r2SCAN run on BeZnS₂ (beryllium zinc sulfide) in Pmc2₁ finished: formation energy = -1.09 eV/atom
PBEsol run on MgZn2S2Te in Imm2, -0.8% uniaxial strain along [100] finished: energy relative to the unstrained cell = 0.379 meV/atom, uniaxial stress, positive in tension = -0.582 GPa